Q: What does r²SCAN with the coupling to phonons give for Ti2V3C4 in C2/m?
A: The Sommerfeld coefficient γ in r2SCAN is 13.22 mJ/(mol K²).

Q: What does r²SCAN+rVV10 give for Sn<sub>3</sub>Sb<sub>4</sub> in R-3m?
A: The energy of formation is 0.0 eV/atom.

Task: estimate the r²SCAN+rVV10 result for chalcopyrite CdSiSb<sub>2</sub>.
Answer: net moment 0.0 μB/atom

Task: estimate the r²SCAN with independent particles and HSE06's gap, where absorption reaches 1 per μm result for stannite copper cadmium germanium selenide in I-42m.
Answer: photon energy at which absorption reaches 1 per μm 0.95 eV